Relaxed structures from a DFT study of Ru on Y's site in YAl3N4 (Cm)

They can include metastable forms and reference structures, such as a clean host or a free molecule. Learned potentials proposed many of the starting structures, and made any amorphous part.

A periodic cell (Al27N36RuY8, charge +1, net moment 2 μB), relaxed in HSE06:
72
Lattice="0 -9.8123 0 9.1326 0 5.0285 -8.6343 -4.9061 5.0669" pbc="T T T"
Y 0.022 -6.637 0.023
Y 0.022 -3.173 0.024
N 0.119 -8.438 1.308
N 0.144 -4.905 1.262
N 0.119 -1.371 1.309
Al 1.873 -8.238 2.081
Al 1.838 -4.905 2.062
Al 1.874 -1.571 2.082
Al -1.382 -11.384 2.444
Al -1.382 -8.24 2.443
Al -1.331 -4.906 2.397
N -1.192 -6.567 3.367
N 4.717 -4.907 3.424
N -1.191 -3.244 3.367
N -1.244 -9.812 3.487
N 4.771 -8.204 3.458
N 4.77 -1.611 3.457
N 1.308 -8.188 3.928
N 1.285 -4.904 3.925
N 1.308 -1.62 3.929
N -4.655 -9.809 3.973
N -4.649 -6.519 3.982
N -4.649 -3.289 3.982
Al 0.414 -6.551 4.423
Al 0.414 -3.257 4.424
Al -5.538 -11.453 4.477
Al 0.396 -9.811 4.475
Al -5.539 -8.167 4.477
Al 6.382 -8.164 4.481
Al -5.545 -4.904 4.523
Al 6.345 -4.905 4.455
Al 6.382 -1.644 4.479
Y 3.235 -8.168 5.046
Y -2.676 -6.532 5.032
Y 3.206 -4.907 5.033
Y -2.677 -3.281 5.031
Y 3.236 -1.643 5.046
Y -2.739 -9.814 5.084
N -2.571 -11.476 6.39
N 3.327 -9.812 6.379
N -2.572 -8.152 6.389
N 3.323 -6.524 6.407
N -2.509 -4.907 6.41
N 3.323 -3.288 6.407
N -5.857 -11.477 6.523
N 0.093 -9.811 6.502
N 6.008 -8.182 6.495
N -5.857 -8.144 6.524
N 0.108 -6.554 6.473
N -5.763 -4.904 6.537
N 6.011 -4.904 6.492
N 0.109 -3.257 6.473
N 6.009 -1.627 6.493
Al -0.861 -11.445 7.135
Al 5.029 -9.81 7.131
Al -0.861 -8.179 7.135
Al 5.042 -6.524 7.132
Al -0.785 -4.905 7.112
Al 5.042 -3.284 7.132
Al -4.031 -11.47 7.521
Al 1.85 -9.813 7.502
Al -4.031 -8.157 7.521
Al 1.823 -6.572 7.485
Al -3.998 -4.907 7.51
Al 1.824 -3.242 7.486
N 1.969 -11.446 8.492
N 1.968 -8.181 8.491
N 1.826 -4.907 8.544
N -1.389 -11.442 9.018
N -1.388 -8.178 9.019
N -1.195 -4.903 9.051
Ru 0.547 -4.907 10.058

A periodic cell (Al27N36RuY8, charge +1), relaxed in HSE06 with forces of up to 0.20 eV/Å left:
72
Lattice="0 -9.8123 0 9.1326 0 5.0285 -8.6343 -4.9061 5.0669" pbc="T T T"
N 0.13 -8.413 1.255
N 0.148 -4.906 1.281
N 0.131 -1.4 1.256
Al 1.876 -8.24 2.068
Al 1.846 -4.904 2.063
Al 1.876 -1.57 2.068
Al -1.37 -11.389 2.432
Al -1.371 -8.237 2.431
Al -1.332 -4.906 2.399
N -1.194 -6.569 3.367
N 4.712 -4.907 3.422
N -1.193 -3.243 3.369
N -1.241 -9.812 3.473
N 4.764 -8.196 3.463
N 4.762 -1.618 3.463
N 1.299 -8.184 3.915
N 1.291 -4.904 3.929
N 1.296 -1.624 3.914
N -4.648 -9.81 3.967
N -4.641 -6.52 3.988
N -4.642 -3.286 3.988
Al 0.41 -6.547 4.419
Al 0.411 -3.262 4.42
Al -5.531 -11.45 4.483
Al 0.393 -9.81 4.462
Al -5.53 -8.17 4.482
Al 6.368 -8.16 4.491
Al -5.532 -4.904 4.547
Al 6.336 -4.904 4.452
Al 6.367 -1.649 4.492
Y 3.224 -8.166 5.043
Y -2.671 -6.525 5.034
Y 3.212 -4.904 5.038
Y -2.673 -3.29 5.035
Y 3.221 -1.649 5.041
Y -8.615 -11.52 5.076
Y -2.733 -9.811 5.074
Y -8.616 -8.104 5.075
N -2.569 -11.473 6.385
N 3.33 -9.814 6.367
N -2.57 -8.153 6.386
N 3.318 -6.52 6.414
N -2.511 -4.907 6.423
N 3.319 -3.291 6.416
N -5.849 -11.474 6.523
N 0.098 -9.811 6.499
N 6.008 -8.177 6.497
N -5.85 -8.147 6.522
N 0.113 -6.55 6.485
N -5.75 -4.905 6.547
N 6.01 -4.905 6.492
N 0.114 -3.26 6.486
N 6.008 -1.631 6.498
Al -0.862 -11.442 7.135
Al 5.031 -9.811 7.125
Al -0.862 -8.18 7.135
Al 5.041 -6.523 7.138
Al -0.791 -4.905 7.122
Al 5.042 -3.286 7.138
Al 1.83 -13.05 7.503
Al -4.03 -11.468 7.518
Al 1.859 -9.813 7.498
Al -4.032 -8.158 7.519
Al 1.83 -6.575 7.502
Al -4.002 -4.907 7.522
N 1.981 -11.44 8.49
N 1.981 -8.185 8.489
N 1.847 -4.906 8.616
N -1.4 -11.441 9.016
N -1.401 -8.178 9.015
N -1.237 -4.903 9.072
Ru 0.502 -4.908 10.035

A periodic cell (Al27N36RuY8, charge +3), relaxed in HSE06 with forces of up to 0.26 eV/Å left:
72
Lattice="0 -9.8123 0 9.1326 0 5.0285 -8.6343 -4.9061 5.0669" pbc="T T T"
Y 0.029 -3.227 0.016
N 0.117 -8.475 1.207
N 0.115 -1.351 1.211
N 0.143 -4.914 1.28
Al 1.956 -8.226 2.07
Al 1.848 -4.913 2.065
Al 1.956 -1.6 2.073
Al -1.439 -8.22 2.424
Al -1.355 -4.915 2.388
Al -1.441 -1.608 2.425
N -1.204 -9.82 3.384
N -1.202 -6.584 3.353
N 4.714 -4.916 3.428
N -1.2 -3.243 3.353
N 4.766 -8.197 3.466
N 4.765 -1.635 3.465
N 1.305 -8.191 3.866
N 1.286 -4.913 3.92
N 1.306 -1.635 3.868
N -4.623 -9.819 3.968
N -4.656 -6.521 4.002
N -4.654 -3.306 4.003
N 7.449 -0.007 4.112
Al 0.415 -9.82 4.423
Al 0.419 -6.557 4.386
Al 0.418 -3.269 4.388
Al -5.521 -11.448 4.482
Al -5.522 -8.191 4.483
Al 6.341 -8.105 4.509
Al 6.335 -4.914 4.458
Al 6.341 -1.722 4.508
Al -5.497 -4.913 4.584
Y -2.683 -9.824 5.043
Y 3.217 -8.167 5.045
Y -2.671 -6.534 5.044
Y 3.201 -4.916 5.042
Y -2.673 -3.299 5.043
Y 3.219 -1.664 5.044
Y -8.605 -11.506 5.081
N -2.567 -11.474 6.373
N 3.315 -9.822 6.36
N -2.566 -8.173 6.372
N 3.302 -6.526 6.431
N 3.302 -3.305 6.433
N -5.852 -11.478 6.51
N 0.095 -9.821 6.461
N -5.854 -8.16 6.51
N 5.986 -8.174 6.488
N 0.125 -6.564 6.493
N -2.478 -4.916 6.455
N 5.996 -4.913 6.494
N 0.125 -3.267 6.492
N 5.986 -1.653 6.486
N -5.737 -4.913 6.553
Al -0.862 -11.444 7.129
Al 5.008 -9.819 7.12
Al -0.861 -8.199 7.129
Al 5.023 -6.516 7.149
Al -0.745 -4.914 7.063
Al 5.023 -3.312 7.149
Al 1.821 -13.011 7.497
Al -4.02 -11.461 7.514
Al 1.844 -9.822 7.483
Al -4.02 -8.184 7.513
Al 1.822 -6.633 7.496
Al -3.974 -4.915 7.546
N 1.972 -11.431 8.503
N 1.97 -8.214 8.503
N 1.78 -4.916 8.692
N -1.38 -11.44 9.018
N -1.379 -8.2 9.018
Ru 0.488 -4.916 10.072

A periodic cell (Al27N36RuY8, charge -3, net moment 2 μB), relaxed in HSE06 with forces of up to 0.12 eV/Å left:
72
Lattice="0 -9.8123 0 9.1326 0 5.0285 -8.6343 -4.9061 5.0669" pbc="T T T"
N 0.137 -4.906 1.246
N 0.11 -8.362 1.394
N 0.113 -1.447 1.395
Al 1.812 -4.904 2.063
Al 1.775 -8.295 2.155
Al 1.776 -1.512 2.157
N 2.884 -9.81 2.353
Al -1.336 -4.907 2.383
Al -1.338 -11.383 2.465
Al -1.339 -8.242 2.467
Al 4.726 -9.815 2.63
N -1.266 -6.523 3.414
N 4.742 -4.908 3.443
N -1.265 -3.289 3.413
N 4.896 -8.118 3.511
N 4.893 -1.699 3.511
N -1.301 -9.813 3.55
N -4.686 -9.807 3.931
N -4.656 -6.513 3.901
N -4.654 -3.291 3.899
N 1.163 -11.477 4.041
N 1.163 -8.142 4.039
N 1.266 -4.904 3.953
Al -5.733 -4.904 4.197
Al -5.555 -11.482 4.427
Al -5.556 -8.137 4.428
Al 0.329 -9.809 4.531
Al 6.476 -8.202 4.517
Al 0.333 -6.529 4.475
Al 6.397 -4.904 4.469
Al 0.334 -3.278 4.474
Al 6.474 -1.607 4.516
Y 3.199 -8.221 4.873
Ru -8.07 -4.901 4.902
Y 3.199 -1.589 4.877
Y 3.214 -4.906 5.047
Y -8.525 -11.644 5.077
Y -2.809 -9.813 5.085
Y -8.527 -7.979 5.081
Y -2.744 -6.524 5.053
Y -2.743 -3.292 5.053
N 3.352 -9.81 6.294
N 3.357 -6.626 6.286
N 3.355 -3.188 6.285
N -2.577 -11.459 6.39
N -2.577 -8.168 6.392
N -2.551 -4.908 6.417
N -5.835 -11.478 6.542
N 0.074 -9.811 6.533
N 6.046 -8.191 6.529
N -5.836 -8.143 6.542
N 0.032 -6.57 6.465
N 5.995 -4.904 6.457
N 0.033 -3.242 6.466
N 6.044 -1.615 6.528
Al 5.039 -9.809 7.085
Al 5.051 -6.577 7.069
Al 5.051 -3.232 7.067
Al -0.871 -11.442 7.153
Al -0.871 -8.181 7.154
Al -0.809 -4.905 7.219
Al 1.879 -9.813 7.445
Al 1.807 -6.613 7.374
Al 1.806 -3.205 7.376
Al -4.011 -11.465 7.55
Al -4.014 -8.164 7.55
N 1.911 -4.91 8.054
N 2.005 -11.426 8.4
N 2.003 -8.201 8.404
N -1.334 -11.429 9.036
N -1.335 -8.191 9.038
N -1.309 -4.905 9.046

A periodic cell (Al27N36RuY8, charge -2, net moment 1 μB), relaxed in HSE06 with forces of up to 0.10 eV/Å left:
72
Lattice="0 -9.8123 0 9.1326 0 5.0285 -8.6343 -4.9061 5.0669" pbc="T T T"
N 0.147 -4.907 1.238
N 0.134 -8.44 1.384
N 0.136 -1.372 1.384
N 2.914 -9.81 2.145
Al 1.827 -4.905 2.062
Al 1.814 -8.292 2.16
Al 1.815 -1.516 2.161
Al -1.321 -4.906 2.385
Al -1.331 -11.36 2.465
Al -1.332 -8.264 2.466
N -1.227 -6.543 3.39
N 4.755 -4.907 3.442
N -1.225 -3.268 3.391
N 4.881 -8.137 3.516
N 4.879 -1.678 3.515
N -1.285 -9.813 3.568
N -4.652 -6.514 3.932
N 1.28 -4.903 3.947
N -4.652 -3.291 3.93
N 1.218 -11.466 4.031
N -4.679 -9.808 3.958
N 1.218 -8.152 4.029
Al -5.696 -4.904 4.239
Al -5.548 -11.474 4.452
Al 0.356 -9.809 4.537
Al 6.473 -8.209 4.513
Al -5.549 -8.144 4.454
Al 0.365 -6.537 4.466
Al 6.405 -4.904 4.472
Al 0.367 -3.27 4.467
Al 6.472 -1.599 4.513
Y 3.229 -8.21 4.937
Y 3.229 -1.6 4.939
Y -2.71 -6.517 5.046
Ru -8.071 -4.903 4.96
Y 3.226 -4.906 5.035
Y -2.711 -3.298 5.045
Y -8.535 -11.644 5.101
Y -2.794 -9.812 5.107
Y -8.537 -7.981 5.104
N 3.351 -9.811 6.338
N 3.356 -6.594 6.323
N 3.355 -3.22 6.321
N -2.567 -11.474 6.398
N -2.567 -8.152 6.399
N -2.525 -4.907 6.415
N -5.837 -11.48 6.546
N 0.084 -9.81 6.54
N 6.045 -8.193 6.537
N -5.838 -8.141 6.547
N 0.057 -6.57 6.462
N 6.009 -4.904 6.473
N 0.058 -3.24 6.464
N 6.044 -1.613 6.536
Al 5.045 -9.809 7.114
Al 5.061 -6.564 7.091
Al 5.061 -3.244 7.09
Al -0.86 -11.444 7.16
Al -0.86 -8.178 7.161
Al -0.794 -4.904 7.209
Al 1.809 -6.605 7.386
Al 1.809 -3.21 7.387
Al 1.872 -9.812 7.479
Al -4.004 -11.473 7.553
Al -4.006 -8.154 7.553
Al -3.914 -4.907 7.662
N 1.886 -4.908 8.156
N 1.996 -11.439 8.435
N 1.994 -8.187 8.437
N -1.33 -11.438 9.046
N -1.331 -8.182 9.047
N -1.265 -4.904 9.05

A periodic cell (Al27N36RuY8, charge +4, net moment 1 μB), relaxed in DD-RSH-CAM with forces of up to 0.15 eV/Å left:
72
Lattice="0 -9.8123 0 9.1326 0 5.0285 -8.6343 -4.9061 5.0669" pbc="T T T"
N 0.096 -8.495 1.169
N 0.097 -1.331 1.171
N 0.136 -4.915 1.285
Al 2.001 -8.222 2.079
Al 1.842 -4.913 2.061
Al 2 -1.603 2.081
Al -1.464 -11.422 2.428
Al -1.465 -8.218 2.429
Al -1.363 -4.916 2.386
N -1.202 -6.593 3.345
N -1.199 -3.235 3.343
N -1.199 -9.82 3.363
N 4.713 -4.915 3.432
N 4.774 -8.195 3.472
N 4.773 -1.639 3.473
N 1.306 -8.193 3.843
N 1.308 -1.632 3.845
N 1.28 -4.911 3.91
N -4.618 -9.819 3.969
N -4.66 -6.518 4.008
N -4.656 -3.309 4.008
N 7.497 -9.819 4.166
Al 0.416 -9.82 4.408
Al 0.421 -6.56 4.352
Al 0.42 -3.264 4.354
Al -5.517 -11.447 4.478
Al -5.518 -8.193 4.479
Al 6.308 -8.047 4.541
Al 6.325 -4.914 4.463
Al 6.308 -1.781 4.541
Al -5.476 -4.912 4.608
Y -2.678 -9.825 5.045
Y 3.214 -8.166 5.042
Y -2.673 -6.533 5.045
Y 3.194 -4.919 5.04
Y -2.67 -3.299 5.043
Y 3.214 -1.663 5.046
Y -8.6 -11.494 5.072
Y -8.6 -8.148 5.075
N -2.568 -11.475 6.373
N 3.314 -9.821 6.355
N -2.567 -8.173 6.371
N 3.295 -6.526 6.438
N 3.296 -3.308 6.438
N -5.856 -11.477 6.505
N 0.093 -9.821 6.459
N -5.858 -8.16 6.506
N 5.978 -8.17 6.492
N 0.134 -6.569 6.497
N -2.458 -4.916 6.464
N 5.987 -4.914 6.502
N 0.135 -3.261 6.497
N 5.979 -1.657 6.49
N -5.717 -4.912 6.566
Al -0.715 -4.914 6.999
Al -0.871 -11.439 7.128
Al 4.994 -9.82 7.127
Al -0.87 -8.204 7.129
Al 5.01 -6.505 7.16
Al 5.01 -3.324 7.16
Al 1.817 -12.972 7.476
Al -4.01 -11.453 7.516
Al 1.848 -9.823 7.477
Al -4.01 -8.191 7.513
Al 1.816 -6.673 7.476
Al -3.946 -4.917 7.56
N 1.977 -11.424 8.5
N 1.975 -8.222 8.5
N 1.77 -4.911 8.788
N -1.382 -11.433 9.023
N -1.381 -8.207 9.023
Ru 0.464 -4.914 10.075

A periodic cell (Al27N36RuY8, charge +3, net moment 2 μB), relaxed in DD-RSH-CAM:
72
Lattice="0 -9.8123 0 9.1326 0 5.0285 -8.6343 -4.9061 5.0669" pbc="T T T"
N 0.114 -8.458 1.172
N 0.115 -1.354 1.173
N 0.141 -4.906 1.289
Al 1.946 -8.226 2.069
Al 1.842 -4.904 2.066
Al 1.945 -1.582 2.069
Al -1.423 -11.395 2.433
Al -1.425 -8.229 2.432
Al -1.352 -4.906 2.392
N -1.194 -6.582 3.347
N -1.193 -3.229 3.347
N -1.224 -9.811 3.416
N 4.709 -4.907 3.429
N 4.773 -8.191 3.477
N 4.771 -1.623 3.478
N 1.299 -8.186 3.864
N 1.285 -4.903 3.921
N 1.298 -1.621 3.863
N -4.637 -9.809 3.967
N -4.648 -6.512 4.006
N -4.647 -3.295 4.005
Al 0.399 -9.81 4.426
Al 0.418 -6.55 4.375
Al 0.417 -3.258 4.376
Al -5.524 -11.444 4.48
Al -5.524 -8.176 4.481
Al 6.327 -8.08 4.534
Al 6.322 -4.904 4.458
Al 6.326 -1.73 4.535
Al -5.485 -4.903 4.598
Y 3.212 -8.16 5.042
Y -2.664 -6.525 5.043
Y 3.2 -4.907 5.044
Y -2.665 -3.289 5.042
Y 3.209 -1.654 5.043
Y -8.61 -11.484 5.067
Y -2.708 -9.813 5.057
Y -8.611 -8.139 5.067
N -2.57 -11.47 6.379
N 3.322 -9.813 6.356
N -2.571 -8.157 6.379
N 3.3 -6.518 6.435
N 3.301 -3.296 6.436
N -5.858 -11.475 6.515
N 0.095 -9.811 6.478
N 5.994 -8.166 6.498
N -5.86 -8.146 6.515
N 0.126 -6.553 6.498
N -2.476 -4.907 6.455
N 5.992 -4.905 6.5
N 0.127 -3.257 6.498
N 5.995 -1.643 6.498
N -5.728 -4.904 6.566
Al -0.87 -11.434 7.13
Al 5.008 -9.811 7.127
Al -0.87 -8.189 7.13
Al -0.745 -4.905 7.062
Al 5.02 -6.506 7.157
Al 5.021 -3.303 7.156
Al 1.819 -12.991 7.488
Al -4.016 -11.456 7.52
Al 1.856 -9.813 7.482
Al -4.017 -8.17 7.519
Al 1.818 -6.635 7.487
Al -3.964 -4.908 7.551
N 1.978 -11.423 8.496
N 1.978 -8.202 8.496
N 1.809 -4.903 8.749
N -1.394 -11.429 9.021
N -1.394 -8.191 9.021
N -1.158 -4.902 9.168
Ru 0.479 -4.907 10.052

A periodic cell (Al27N36RuY8, charge +2, net moment 1 μB), relaxed in DD-RSH-CAM with forces of up to 0.18 eV/Å left:
72
Lattice="0 -9.8123 0 9.1326 0 5.0285 -8.6343 -4.9061 5.0669" pbc="T T T"
N 0.125 -8.444 1.216
N 0.125 -1.386 1.218
N 0.146 -4.915 1.283
Al 1.911 -8.236 2.063
Al 1.846 -4.914 2.065
Al 1.912 -1.591 2.064
Al -1.402 -11.407 2.427
Al -1.402 -8.235 2.426
Al -1.341 -4.915 2.394
N -1.225 -9.82 3.429
N -1.194 -6.582 3.359
N 4.716 -4.916 3.428
N -1.194 -3.246 3.359
N 4.768 -8.203 3.467
N 4.766 -1.629 3.467
N 1.3 -8.193 3.883
N 1.29 -4.913 3.924
N 1.299 -1.634 3.883
N -4.639 -9.819 3.965
N -4.646 -6.525 3.996
N -4.646 -3.3 3.995
Al 0.4 -9.82 4.435
Al 0.415 -6.557 4.396
Al 0.414 -3.271 4.397
Al -5.527 -11.455 4.478
Al -5.526 -8.184 4.478
Al 6.355 -8.139 4.501
Al 6.334 -4.914 4.452
Al 6.354 -1.689 4.501
Al -5.511 -4.913 4.563
Y 3.218 -8.17 5.039
Y -2.668 -6.535 5.039
Y 3.205 -4.916 5.04
Y -2.671 -3.298 5.039
Y 3.217 -1.661 5.039
Y -8.613 -11.504 5.072
Y -2.713 -9.822 5.056
Y -8.613 -8.138 5.072
N -2.568 -11.478 6.376
N 3.321 -9.822 6.358
N -2.568 -8.167 6.377
N 3.308 -6.529 6.421
N -2.493 -4.916 6.438
N 3.308 -3.302 6.422
N -5.85 -11.482 6.518
N 0.096 -9.821 6.481
N -5.851 -8.157 6.518
N 5.997 -8.181 6.496
N 0.118 -6.561 6.493
N -5.745 -4.913 6.55
N 6 -4.913 6.496
N 0.119 -3.268 6.494
N 5.998 -1.647 6.495
Al -0.865 -11.447 7.13
Al 5.015 -9.82 7.121
Al -0.865 -8.194 7.13
Al 5.028 -6.525 7.144
Al -0.77 -4.914 7.103
Al 5.028 -3.302 7.143
Al 1.827 -13.033 7.499
Al -4.017 -11.469 7.518
Al 1.857 -9.822 7.49
Al -4.018 -8.175 7.518
Al 1.826 -6.61 7.498
Al -3.983 -4.916 7.533
N 1.978 -11.44 8.496
N 1.978 -8.203 8.495
N 1.818 -4.915 8.665
N -1.392 -11.445 9.016
N -1.392 -8.193 9.016
N -1.197 -4.912 9.127
Ru 0.507 -4.917 10.065

A periodic cell (Al27N36RuY8, charge +1), relaxed in DD-RSH-CAM with forces of up to 0.17 eV/Å left:
72
Lattice="0 -9.8123 0 9.1326 0 5.0285 -8.6343 -4.9061 5.0669" pbc="T T T"
Y 0.022 -6.627 0.013
Y 0.022 -3.203 0.012
N 0.132 -8.434 1.236
N 0.131 -1.397 1.236
N 0.149 -4.915 1.275
Al 1.858 -8.258 2.059
Al 1.842 -4.914 2.06
Al 1.857 -1.57 2.056
Al -1.35 -11.39 2.424
Al -1.35 -8.254 2.423
Al -1.325 -4.916 2.397
N -1.182 -6.582 3.365
N 4.715 -4.917 3.422
N -1.183 -3.25 3.364
N -1.238 -9.821 3.475
N 4.764 -8.204 3.462
N 4.761 -1.627 3.462
N 1.299 -8.196 3.913
N 1.296 -4.912 3.928
N 1.297 -1.631 3.91
N -4.649 -9.818 3.966
N -4.639 -6.527 3.99
N -4.641 -3.299 3.99
Al 0.42 -6.557 4.41
Al 6.338 -4.913 4.448
Al 0.417 -3.269 4.41
Al -5.53 -11.459 4.479
Al 0.393 -9.82 4.461
Al -5.531 -8.178 4.479
Al 6.358 -8.156 4.491
Al 6.355 -1.67 4.491
Al -5.522 -4.914 4.558
Y 3.221 -8.178 5.04
Y -2.666 -6.541 5.029
Y 3.212 -4.916 5.037
Y -2.668 -3.288 5.029
Y 3.218 -1.653 5.039
Y -2.734 -9.825 5.071
N -2.57 -11.482 6.383
N 3.334 -9.823 6.363
N -2.572 -8.162 6.383
N 3.321 -6.531 6.413
N -2.515 -4.915 6.416
N 3.32 -3.3 6.414
N -5.852 -11.485 6.519
N 0.094 -9.819 6.505
N -5.852 -8.155 6.52
N 6.01 -8.186 6.499
N 0.113 -6.555 6.497
N 6.009 -4.913 6.497
N 0.116 -3.274 6.495
N 6.01 -1.642 6.498
N -5.747 -4.913 6.553
Al -0.867 -11.451 7.136
Al 5.032 -9.82 7.125
Al -0.869 -8.189 7.137
Al 5.042 -6.533 7.139
Al -0.799 -4.914 7.106
Al 5.041 -3.294 7.139
Al 1.839 -13.054 7.505
Al -4.03 -11.478 7.514
Al 1.866 -9.822 7.494
Al -4.031 -8.167 7.515
Al 1.84 -6.591 7.502
Al -4.003 -4.916 7.521
N 1.985 -11.448 8.489
N 1.984 -8.196 8.488
N 1.848 -4.916 8.636
N -1.397 -11.449 9.016
N -1.399 -8.187 9.017
N -1.248 -4.912 9.088
Ru 0.479 -4.917 9.985

A periodic cell (Al27N36RuY8, net moment 1 μB), relaxed in DD-RSH-CAM with forces of up to 0.11 eV/Å left:
72
Lattice="0 -9.8123 0 9.1326 0 5.0285 -8.6343 -4.9061 5.0669" pbc="T T T"
Y 0.032 -6.671 0.035
Y 0.034 -3.146 0.035
N 0.143 -8.413 1.34
N 0.151 -4.909 1.261
N 0.142 -1.405 1.34
Al 1.852 -8.256 2.091
Al 1.838 -4.907 2.061
Al 1.851 -1.559 2.091
Al -1.304 -4.91 2.41
Al -1.331 -11.378 2.453
Al -1.331 -8.253 2.452
N -1.176 -6.567 3.387
N 4.73 -4.91 3.433
N -1.176 -3.252 3.388
N -1.242 -9.815 3.528
N 4.777 -8.204 3.462
N 4.776 -1.615 3.46
N 1.298 -4.907 3.933
N -4.648 -9.812 3.98
N 1.32 -8.191 3.963
N -4.635 -6.525 3.985
N -4.636 -3.287 3.986
N 1.318 -1.622 3.963
Al 0.423 -6.554 4.438
Al 0.423 -3.26 4.438
Al -5.532 -11.458 4.48
Al 0.402 -9.813 4.498
Al -5.531 -8.167 4.48
Al 6.395 -8.185 4.473
Al -5.553 -4.907 4.521
Al 6.359 -4.907 4.46
Al 6.394 -1.628 4.472
Y -2.668 -6.538 5.032
Y 3.219 -4.908 5.037
Y -2.669 -3.284 5.032
Y -2.742 -9.813 5.102
Y 3.25 -8.176 5.054
Y 3.25 -1.642 5.053
N -2.562 -11.479 6.401
N 3.346 -9.816 6.389
N -2.563 -8.152 6.402
N 3.342 -6.528 6.404
N -2.516 -4.91 6.395
N 3.341 -3.288 6.404
N -5.842 -11.476 6.533
N 0.101 -9.813 6.531
N 6.024 -8.188 6.51
N -5.841 -8.149 6.534
N 0.113 -6.554 6.484
N 6.026 -4.906 6.506
N 0.114 -3.261 6.483
N 6.025 -1.627 6.509
N -5.747 -4.907 6.554
Al -0.855 -11.45 7.148
Al 5.048 -9.813 7.139
Al -0.855 -8.178 7.149
Al 5.056 -6.531 7.136
Al -0.796 -4.907 7.122
Al 5.055 -3.282 7.136
Al -4.023 -11.476 7.529
Al 1.871 -9.816 7.517
Al -4.023 -8.156 7.53
Al 1.845 -6.557 7.499
Al -3.995 -4.909 7.51
Al 1.844 -3.262 7.499
N 1.988 -11.453 8.492
N 1.989 -8.178 8.492
N 1.869 -4.909 8.526
N -1.386 -11.449 9.027
N -1.386 -8.176 9.028
N -1.243 -4.906 9.012
Ru 0.516 -4.91 10.021

A periodic cell (Al27N36RuY8, charge -2, net moment 3 μB), relaxed in DD-RSH-CAM with forces of up to 0.16 eV/Å left:
72
Lattice="0 -9.8123 0 9.1326 0 5.0285 -8.6343 -4.9061 5.0669" pbc="T T T"
Y 0.027 -6.708 0.014
N 0.149 -4.906 1.245
N 0.201 -8.306 1.382
N 0.212 -1.523 1.409
Al 1.83 -4.904 2.042
Al 1.863 -8.249 2.088
Al 1.877 -1.568 2.096
Al -1.274 -8.239 2.429
Al -1.277 -4.904 2.418
Al -1.276 -1.573 2.436
N 4.729 -8.16 3.447
N -1.178 -6.551 3.415
N 4.726 -4.905 3.441
N -1.176 -3.26 3.421
N 4.742 -1.644 3.448
N -1.213 -9.81 3.519
N 1.302 -4.906 3.934
N 1.338 -11.439 4.01
N -4.624 -9.808 3.98
N 1.33 -8.187 4.001
N -4.628 -6.539 3.987
N -4.627 -3.268 3.988
Al 6.375 -8.181 4.45
Al -5.52 -11.448 4.486
Al 0.421 -9.814 4.497
Al -5.521 -8.172 4.488
Al 0.421 -6.552 4.454
Al -5.578 -4.904 4.53
Al 6.36 -4.904 4.453
Al 0.424 -3.259 4.458
Al 6.395 -1.615 4.452
Y -2.682 -6.545 5.022
Y 3.218 -4.906 5.04
Y -2.682 -3.264 5.024
Y -2.718 -9.814 5.081
Y 3.253 -8.167 5.066
Y -8.611 -8.005 5.077
Y 3.265 -1.642 5.066
N -2.542 -4.905 6.335
N -2.555 -11.461 6.399
N 3.364 -9.81 6.397
N -2.554 -8.164 6.394
N 3.359 -6.526 6.394
N 3.363 -3.285 6.394
N -5.806 -11.451 6.525
N 0.11 -9.81 6.535
N -5.797 -8.172 6.53
N 6.026 -8.176 6.522
N 0.111 -6.542 6.5
N 6.033 -4.903 6.516
N 0.113 -3.266 6.503
N 6.028 -1.63 6.526
N -5.714 -4.905 6.58
Al 5.07 -9.808 7.138
Al 5.062 -6.532 7.143
Al -0.842 -4.902 7.133
Al 5.064 -3.274 7.144
Al -0.853 -11.45 7.156
Al -0.853 -8.171 7.154
Al -4.032 -11.453 7.518
Al 1.889 -9.81 7.527
Al -4.022 -8.166 7.522
Al 1.878 -6.51 7.545
Al -3.962 -4.903 7.528
Al 1.881 -3.293 7.541
N 2.015 -11.445 8.488
N 2.015 -8.175 8.488
N 1.999 -4.899 8.497
N -1.547 -4.889 8.889
N -1.41 -11.437 9.016
N -1.413 -8.187 9.011
Ru 0.264 -4.956 9.948

A periodic cell (Al27N36RuY8, charge -3), relaxed in DD-RSH-CAM with forces of up to 0.12 eV/Å left:
72
Lattice="0 -9.8123 0 9.1326 0 5.0285 -8.6343 -4.9061 5.0669" pbc="T T T"
N 0.15 -4.906 1.246
N 0.116 -8.404 1.388
N 0.117 -1.408 1.389
Al 1.829 -4.905 2.061
Al 1.779 -8.354 2.153
Al 1.78 -1.455 2.152
Al -1.327 -4.906 2.383
Al -1.328 -11.37 2.469
N 2.908 -9.811 2.535
Al -1.328 -8.253 2.468
Al 4.756 -9.813 2.674
N -1.244 -6.524 3.404
N 4.774 -4.907 3.437
N -1.244 -3.287 3.405
N 4.917 -8.103 3.531
N 4.916 -1.712 3.531
N -1.302 -9.812 3.566
N -4.684 -9.807 3.93
N -4.629 -6.528 3.9
N -4.63 -3.277 3.898
N 1.147 -11.476 4.049
N 1.149 -8.142 4.049
N 1.285 -4.903 3.95
Al -5.699 -4.905 4.226
Al -5.543 -11.481 4.426
Al -5.543 -8.137 4.427
Al 0.326 -9.81 4.546
Al 6.484 -8.198 4.534
Al 0.347 -6.527 4.471
Al 6.421 -4.904 4.47
Al 0.347 -3.28 4.472
Al 6.484 -1.61 4.534
Y 3.191 -8.228 4.859
Ru -8.033 -4.905 4.923
Y 3.19 -1.581 4.859
Y 3.24 -4.906 5.03
Y -8.506 -11.652 5.101
Y -2.812 -9.814 5.095
Y -8.507 -7.974 5.103
Y -2.721 -6.515 5.053
Y -2.723 -3.298 5.052
N 3.353 -9.812 6.294
N 3.356 -6.616 6.284
N 3.355 -3.197 6.282
N -2.554 -11.466 6.391
N -2.554 -8.161 6.391
N -2.552 -4.907 6.431
N -5.819 -11.481 6.539
N 6.052 -8.193 6.539
N -5.82 -8.138 6.539
N 0.044 -6.559 6.477
N 6.005 -4.904 6.456
N 0.046 -3.251 6.479
N 6.052 -1.614 6.54
N 0.083 -9.81 6.551
Al 5.04 -9.809 7.086
Al 5.053 -6.579 7.068
Al 5.052 -3.228 7.067
Al -0.854 -11.445 7.164
Al -0.855 -8.177 7.164
Al -0.81 -4.904 7.236
Al 1.822 -6.6 7.365
Al 1.823 -3.213 7.366
Al 1.893 -9.812 7.457
Al -3.98 -11.468 7.555
Al -3.981 -8.159 7.554
N 1.923 -4.907 8.119
N 2.01 -11.439 8.412
N 2.009 -8.186 8.413
N -1.308 -11.431 9.051
N -1.307 -8.189 9.051
N -1.308 -4.904 9.065
